DFT results

| Formula | Case | Method | Remark | Reactive adsorption energy from the gas (negative if exothermic) [eV] |
|---|---|---|---|---|
| BF3/Si(111):CH3, with each top-layer Si bonded to a single CH3 | coverage 0.87 per nm², reacted: split into BCH3F2 (with CH3 from the surface, unbound) and F (on Si), 1 B-F bond opened | rev-vdW-DF2//r2SCAN+rVV10 | not checked against measurements; other products may be lower | -0.38 |